* Ba3Zn6Si4TeO20 in C2/m, no. 12: r²SCAN+U, scaled to measurement photoluminescence (PL) emission energy of divalent manganese from r2SCAN with a Hubbard U correction 1.52 eV
* beta-CdP2 in P43212: hybrid DFT (HSE06) ΔE_f -0.20 eV per atom